Compound & Space group & Case & Method & Mean nearest-neighbour (NN) spacing [angstrom] & Shortest Be–X distance (X in the first shell) [angstrom] & Longest Be–neighbour distance in the first coordination sphere [angstrom] \\
\hline
BeO & P42/mnm & [100]–[001] shear strain: +1.5% & PBEsol & 1.615 & 1.615 & 1.671 \\